[MACE-MPA-0 (machine-learned potential)] rock-salt hafnium nitride (Fm-3m), under 1.5 GPa (remark: without LO-TO splitting): highest-frequency Γ mode without LO–TO splitting = 401 1/cm
[PBE] CdMgTe2 (P3m1) (remark: without LO-TO splitting): highest-frequency Γ mode without LO–TO splitting = 235 1/cm
[PBEsol] GaN (gallium nitride), sheet (remark: without LO-TO splitting): highest-frequency Γ mode without LO–TO splitting = 771 1/cm
[SevenNet-0+D3(BJ) (machine-learned potential)] Mg3Sb2 (magnesium antimonide) (P-3m1) (remark: without LO-TO splitting): highest-frequency Γ mode without LO–TO splitting = 222 1/cm
[PBE+D3(BJ)] RhRu3 (Pm-3m) (remark: without LO-TO splitting): highest-frequency Γ mode without LO–TO splitting = 186 1/cm
[r²SCAN] Ge3Si (P-4m2), +2% uniaxial strain along [001] (remark: without LO-TO splitting): highest-frequency Γ mode without LO–TO splitting = 402 1/cm
[PET-MAD-S 1.6 (machine-learned potential)] LiInTe2 (lithium indium telluride) (P3m1), biaxial ε∥ = +0.75%, (0001) plane (remark: without LO-TO splitting): highest-frequency Γ mode without LO–TO splitting = 364 1/cm
[PBE] Al2LiNi (Fm-3m) (remark: without LO-TO splitting): highest-frequency Γ mode without LO–TO splitting = 473 1/cm